Computed values

bare Ru(0001), reaction Hf(NMe2)4 → Hf(NMe2)3* + NMe2* (Hf(NMe2)4 = tetrakis(dimethylamido)hafnium) at a full inhibitor layer of diethyl sulfide (bound by Et2S → C2H5S* + C2H5*; 2.5 per nm²), 1.57 nm² cell by rev-vdW-DF2//r2SCAN+rVV10 (remark: not checked against measurements; an unconfirmed saddle; the inhibitors move aside, over an unknown barrier) => transition-state level, with the zero of energy at the separated reactants 0.90 eV, Ea from the adsorbed state 1.64 eV, change in transition-state energy on inhibition, inhibited minus uninhibited, most favourable site on each surface 3.46 eV
iridium monosilicide (space group Pnma, No. 62), native Ir interstitial (Ir_i) by PBEsol + transition-state theory with r2SCAN vibrations (remark: the same calculation in r2SCAN missed its lab check on diffusion in compounds; the perfect crystal would probably distort at 0 K; the crystal distorts easily, so it may depend on the cell) => lg D of the migrating defect in the [010] direction (b axis), D in cm² s⁻¹, 300 °C -18.5
gaseous SiMe(NHMe), name: methyl(methylamido)silicon by ωB97M-V without VV10//ωB97X-D3(BJ) => dipole moment 1.90 D
clean Rh(111) surface, N atom (in C6H18N3Sn; bonded to 2 C and Sn, and to Rh of the surface; one of 2 alike) of reacted Sn(NMe2)4 (split into C6H18N3Sn (on Rh) and C2H6N (on Rh)), 1.01 nm⁻² coverage by r2SCAN on r2SCAN+rVV10 geometries (remark: other products may be lower) => Bader charge on N in the ground state -1.17 e, N Bader charge (core-hole state, incl. hole charge) -1.16 e, Bader electrons gained by the adsorbate upon core-hole creation (overestimates the charge transfer) 0.73, highest minus lowest initial-state N 1s core-level shift (CLS) among like atoms 0.23 eV
the aqueous cleavage of the Si-N bond of Si(SiH3)(NH2)2-NHSiH3 (a cluster model of silicon-rich nitride) by acid hydrolysis with H3O⁺, 3 further explicit waters, etchant at 1 mol/L, associative path by LC-ωPBE-D3(BJ)/SMD//B3LYP-D4 (remark: this method missed its lab check; no saddle was found, so a constrained structure stands in for it) => ΔG‡ of TS4 (Si–N bond scission) measured from the separated reactants at 25 °C -29.4 kJ/mol
clean W(110) surface, reaction Hf(NMe2)4 → Hf(NMe2)3* + NMe2* (Hf(NMe2)4 = tetrakis(dimethylamido)hafnium) at a full inhibitor layer of acetylacetone (enol) (bound by Hacac → C5H7O2* + ½ H2; 2.7 per nm²), 1.48 nm² supercell by r2SCAN+rVV10 (remark: not checked against measurements; the inhibitors move aside, over an unknown barrier) => reaction energy to the adsorbed products, relative to the separated reactants -0.08 eV
chlorine-on-oxygen substitutional defect in InGaZnO4 (amorphous, low density, 4.75 g/cm³), O site, original bond lengths 1.81 Å (Ga), 2.05 Å (In), 2.21 Å (In), Fermi energy at the CBM, relative to ½Cl2 and ½O2 by HISS (remark: a learned potential made the glass; not checked against measurements; one site in one model; may include the glass's own relaxation) => defect formation energy, q = +1 2.07 eV
TS2 for Si–N bond cleavage in Si(NH2)2F–NH2 (silicon nitride cluster model) by OH⁻ in water, 3 further explicit waters, etchant at 1 mol/L, associative path; at this point: H transfer by B3LYP-D4/C-PCM => Si–N(leaving group) distance 1.753 angstrom, magnitude of the imaginary wavenumber 1046 cm⁻¹
electron ionization of gaseous RuH(PF3)3 with neutral loss of RuH(PF3)2 to leave PF3⁺ and 2 free electrons by B2GP-PLYP-D3(BJ)//ωB97X-D3(BJ) (remark: not checked against measurements) => thermochemical reaction threshold ΔE(0 K) 13.07 eV
silicon nitride (space group P6_3/m, No. 176), (0001) cleavage, β-Si3N4 structure, cleaved at an interlayer spacing of 1.45 Å, each surface terminated by both Si and N by r²SCAN => traction at a rigid opening displacement of 0.15 Å 38.4 GPa, traction at a rigid opening displacement of 0.3 Å 56.5 GPa, traction at a rigid opening displacement of 0.45 Å 62.2 GPa, traction at a rigid opening displacement of 0.6 Å 60.7 GPa, traction at a rigid opening displacement of 0.8 Å 52.9 GPa, traction at a rigid opening displacement of 1.05 Å 40.3 GPa
monocation [Al(C2H4NO2)2(H2O)2]⁺ in water solution, octahedral, singlet, ligand bound by 2 amine N and 2 carboxyl O; ligand, in any protonation state: glycinate by ωB97M-V/SMD//B3LYP-D4 with 12 explicit outer waters => sum of IAO charges on the outer-shell water molecules 0.35 e
zinc-blende SiGe, native Si interstitial (Si_i), ordered compound, not a random alloy, M_tot(q = +1) = 1 μB, M_tot(q = 0) = 0 μB by DD-r2SCAN (remark: one charge is never the lowest (negative U); such values missed their lab check) => ΔE_rel at q = +1, initial geometry q = 0 0.29 eV, ΔE_rel at q = 0, initial geometry q = +1 0.39 eV
the gas-phase dissociation Ti(OEt)2⁻ → Ti(OEt) + OEt⁻ by ωB97M-V//ωB97X-D3(BJ) (remark: not checked against measurements; a ground state's spin is unsure) => dissociation energy (T = 0 K) 3.91 eV
the gas-phase ion-pair formation e⁻ + CrO2Cl2 → CrO2Cl⁺ + Cl⁻ + e⁻ by PBE0-D3(BJ)//ωB97X-D3(BJ) (remark: not checked against measurements) => thermochemical reaction threshold ΔE(0 K) 10.11 eV
(2×1)-reconstructed Si(100) with each dimer capped by one NH2 and one H (NH2 groups all on the same side of the row), reaction C4H9S* → C4H8 + SH* at a full inhibitor layer of butanethiol (bound by BuSH + NH2* → C4H9S* + NH3; 3.4 per nm²), 1.18 nm² supercell by transition-state theory on r2SCAN+rVV10 (remark: this method missed its lab check on layers' densities and losses) => log10 of the first-order rate constant for desorption of the gaseous product in s⁻¹ at 250 °C 12.4
orthorhombic ScRuSi by TASK (remark: not checked against measurements) => ρ₀λ product along a (constant mean free path approximation) 24.6 ×10⁻¹⁶ Ω m², (ρ₀λ)_b, constant mean free path 9.77 ×10⁻¹⁶ Ω m², c-axis ρ₀λ figure of merit in the constant-mean-free-path approximation 13.1 ×10⁻¹⁶ Ω m², directionally averaged resistivity–mean free path product, constant-λ approximation 13.7 ×10⁻¹⁶ Ω m²
α-cristobalite SiO2(101) surface with a coverage of 4.9 F/nm², etch step (*O)SiF3 + HF(g) + NH3(g) → *OH + NH3(g) + SiF4(g) (HF breaking the last Si-O back bond, with NH3 as the proton's relay; once the site has reacted with 2 HF), 1.63 nm² surface cell by r2SCAN+rVV10 (remark: the saddle covers only a later part of the step) => Δμ⊥ per cell (initial surface → TS, outward positive) 0.33 e Å
clean TiN (100) facet, reaction [C4H9S]* + Ru(dmbd)(CO)3 → [C4H9S]Ru(dmbd)(CO)2* + CO (Ru(dmbd)(CO)3 = tricarbonyl(2,3-dimethylbutadiene)ruthenium) at a full inhibitor layer of butanethiol (bound by BuSH → C4H9S* + ½ H2; 5.6 per nm²), 1.78 nm² supercell by rev-vdW-DF2//r2SCAN+rVV10 (remark: not checked against measurements; from a constrained structure, not a true saddle; its electronic state is in doubt; the reference layer relaxed to a lower form) => Ea from the adsorbed state 5.53 eV
monoclinic (P21/c) HfO2 with Al on 12.5% of the cation sites and compensating vacancies on 3.12% of the O sites, with the dopants clustered on neighbouring sites, stress-free, Hf28Al4O62 cell by HSE06 on r2SCAN+rVV10 geometries (remark: not checked against measurements) => ΔE vs. Pca2_1 -52.2 meV per formula unit
oxidative addition PtCl2(CO)(g) + SiH2Cl2(g) → Pt(SiH2Cl)Cl3(CO)(g) by transition-state theory with Eckart tunneling on CCSD(T)//ωB97X-D3(BJ) (remark: the same calculation in ωB97M-V missed its lab check on rates; part of the path wasn't followed, so the barrier may be higher; overstated, as the saddle lies below the reactants; may be far slower at low pressure; its basis overbinds saddles with such heavy atoms, so the barrier is probably too low) => decadic logarithm of the reaction rate constant in cm³ per molecule per second at 100 °C in the high-pressure limit -12.7, decadic logarithm of the reaction rate constant in cm³ per molecule per second at 200 °C in the high-pressure limit -13.3, decadic logarithm of the reaction rate constant in cm³ per molecule per second at 300 °C in the high-pressure limit -13.6, decadic logarithm of the reaction rate constant in cm³ per molecule per second at 400 °C in the high-pressure limit -13.9
a free-standing (011) film of 8 cation layers cut from antipolar orthorhombic (Pbca) ZrO2, indexed on a 10.1 × 5.3 × 5.1 Å cell, with 3 H2O taken up on each face per 74 Å² cell by r2SCAN+rVV10 (remark: not checked against measurements; sensitive to the arrangement of H) => out-of-plane distance between metal-ion layers 1 and 2, numbered from the termination with the higher vacuum level 1.754 angstrom, out-of-plane distance between metal-ion layers 2 and 3, numbered from the termination with the higher vacuum level 1.868 angstrom, out-of-plane distance between metal-ion layers 3 and 4, numbered from the termination with the higher vacuum level 1.814 angstrom, out-of-plane distance between metal-ion layers 4 and 5, numbered from the termination with the higher vacuum level 1.841 angstrom, out-of-plane distance between metal-ion layers 5 and 6, numbered from the termination with the higher vacuum level 1.815 angstrom, out-of-plane distance between metal-ion layers 6 and 7, numbered from the termination with the higher vacuum level 1.868 angstrom
chromium–platinum neutral-atom pair in isolation, b = 0 trajectory on the lowest electronic state found, as a function of relative translational energy by scalar-relativistic CCSD(T) (remark: not checked against measurements; lacks spin-orbit coupling, which matters here; less sure, as one determinant describes the pair poorly) => minimum interatomic separation R_min in a collision at 1 eV 1.729 angstrom, minimum interatomic separation R_min in a collision at 3 eV 1.656 angstrom
Mo vacancy–H adatom complex in freestanding monolayer 2H-MoS2 by r2SCAN+rVV10 (remark: not checked against measurements) => binding energy Eb (neutral pair from neutral constituents, positive if bound) 2.28 eV
N_O in amorphous In-Ga-Zn-O (In:Ga:Zn = 3:2:1), charge -1, as a nitride ion, with N bonded to Ga at 1.85 Å, Ga at 1.87 Å, In at 2.11 Å by r²SCAN (remark: a learned potential made the glass) => wavenumber of the highest harmonic normal mode of the defect in a frozen host 726 cm⁻¹, Bader effective charge of that N -1.60 e
amorphous multicomponent oxide with In, Ga and Zn cations in a mole ratio of 1:3:6, Zn atom (bonded to 5 O; 3.31 Å from the defect) at interstitial H (charge -1; as a hydroxyl; nearest metals Zn at 2.4 Å, Zn at 2.5 Å, Ga at 2.8 Å, Ga at 2.9 Å and Zn at 2.9 Å) by r²SCAN (remark: not checked against measurements; a learned potential made the glass; it may ionize in a larger cell; metals trap two of the electrons, and in HSE06 such forms are almost never as stable as charge +1; without the cell's charged background, about 0.2 eV higher per unit of positive charge; with the core hole its sign may differ) => Zn 1s BE shift (initial state only) vs. mean Zn BE of the defect-free film 0.40 eV, defect-induced initial-state shift in the Zn 1s binding energy of the same atom 0.15 eV
(100) surface of δ-ZnCl2, reaction Zn* + 2 Cl* + 2 CH3OH(g) → Zn vacancy + Zn(OCH3)2(g) + 2 HCl(g) at a top Zn atom (originally bonded to 4 Cl), 1.82 nm² surface cell by r2SCAN+rVV10 (remark: this method missed its lab check on which materials etch) => ΔE_overall per atom removed 4.67 eV
Co(CO)2(NO) + N2O → CoO(CO)2(NO) + N2 (O transfer, gas phase) by ωB97M-V on a saddle from the learned potential OrbMol-v2 (remark: not checked against measurements; DFT didn't confirm this saddle; spin-contaminated) => singlet TS electronic energy with respect to the isolated reactants 172.7 kJ/mol, transition-state electronic energy relative to the separated reactants (triplet path, step 2 of 2) 88.0 kJ/mol
wurtzite-type AlN with scandium substituted on 33.3% of the cation sites, (0001) film, εxx = εyy = 0%, single SQS cell (Al32Sc16N48) by r²SCAN (remark: not checked against measurements) => lattice parameter a 3.264 angstrom, c 5.014 angstrom
clean Cu(100) surface by r2SCAN on r2SCAN+rVV10 geometries => vacuum work function 4.59 eV
solid Ni(S2CNEt2)2, molecular crystal, space group P21/c, Z = 2 in the primitive cell by rev-vdW-DF2 (remark: this method missed its lab check on differences between like compounds) => vibrational zero-point energy of the vapour relative to the solid -2.7 kJ/mol
m-HfO2 (100) slab in vacuum (P21/c, 6 cation layers), 2 O removed per 27 Å² of each surface, with 2 F added in place of each by PBEsol on r2SCAN+rVV10 geometries (remark: not checked against measurements) => specific surface energy (mean of both faces, relative to the crystal and free HF and H2O at 0 K) -0.74 J m⁻², ΔE vs. bulk m-phase (P21/c) and free HF and H2O at 0 K -208.5 meV per cation, E(products) − E(reactants) per O replaced by 2 F when the clean slab reacts with HF and liberates H2O -2.166 eV, vacuum-level difference ΔE_vac between the two sides (absolute value) 0.00 eV
gaseous Mn(MeCp)(CO)3, name: tricarbonyl(methylcyclopentadienyl)manganese by ωB97M-V//ωB97X-D3(BJ) => Mn 3d component of the MO emptied upon vertical ionization 70 %, C 2p component of the MO emptied upon vertical ionization 16 %, O 2p component of the MO emptied upon vertical ionization 12 %, root-mean-square (RMS) radius of the orbital from which the electron is removed in vertical ionization 1.5 angstrom